First-principles data

Within TM, a neutral Te interstitial in Cd₄SSe₂Te (Amm2, orthorhombic) (pure-element reservoirs, 32-atom supercell) (remark: doubtful: it includes the strain energy of another functional's geometry) is found to have a formation energy of 1.3 eV.
Within DFT-PBEsol, substitutional Ni on the In site in CuAu-type copper indium disulfide (sublattice concentration 1/8) (remark: doubtful: the moment doesn't fit the electron count, so bands are partly filled on this k-mesh) is found to have a computed gap between filled and empty levels of 0.000 eV.